Simulation summary

* the reaction Zr(CH3NCH2)(N(CH3)2)2(Cp)* → Zr(N(CH3)2)2(Cp)* + CH3NCH2* on Al-terminated D023-ZrAl3(110): rev-vdW-DF2 Zr-N bond length in the transition state (breaking bond) 3.27 Å, absolute value of the transition-state imaginary frequency, frozen slab 37 1/cm, net charge on the adsorbate at the saddle point (Bader partitioning) -1.77 e, ZPE(TS) − ZPE(reactant state) -0.04 eV